Computed values

We ran DFT-HSE06 on rock-salt MgS and found that its computed band gap is 3.82 eV.

We ran MACE-MPA-0 (machine-learned potential) on TiTaCN in P4/mmm and found that its bulk modulus is 309 GPa.

When KMgNdHg in F-43m is calculated with DFT-PBE (remark: doubtful: the cells may be in different spin or electronic states, so their differences needn't come from the stated change), the net magnetic moment is 1.02 μB/atom.

We ran DFT (LDA) on W3TaS4Se4 in P3m1 (remark: doubtful: it includes the strain energy of another functional's geometry) and found that its formation energy is -0.84 eV/atom.

When TlGaBi₂ in P4/mmm (on the lattice of TlInBi2) is calculated with SevenNet-0 (machine-learned potential), the elastic constant C44 is 2.29 GPa.

We ran DFT-PBE on In5BP2As4 in P1 and found that its formation energy is -0.06 eV/atom.

When CdHgSeTe in R3m is calculated with SevenNet-0 (machine-learned potential), the volume is 33.4 Å³/atom.

We ran DFT-PBEsol on Zn₄ZrP₂Sb₂ in P4/mmm (on the lattice of Zn4ZrP2As2) and found that its density of states within about 0.2 eV of the Fermi level is 0.241 states/eV per atom.

We ran PET-OMat-S (machine-learned potential) on NiIn2TiO6 in P-6m2 and found that its shear modulus (Hill average) is 37.97 GPa, its Young's modulus (Hill average) is 105.3 GPa, its elastic constant C11 is 199.8 GPa, its elastic constant C12 is 158.5 GPa, its elastic constant C13 is 120.5 GPa and its elastic constant C33 is 202.4 GPa.

We ran PW91 on YMn₆Sn₆ in P6/mmm (-1.2% uniaxial strain along [0001]) and found that its net magnetic moment is 0.99 μB/atom.

When Ba₂PbTiO₆ in Fm-3m (at 5 GPa) is calculated with DFT-PBE, the computed smallest direct gap is 1.631 eV.

When Mn₆ZnGeC₂ in P4/mmm is calculated with PET-OMat-S (machine-learned potential), the formation energy is -0.13 eV/atom.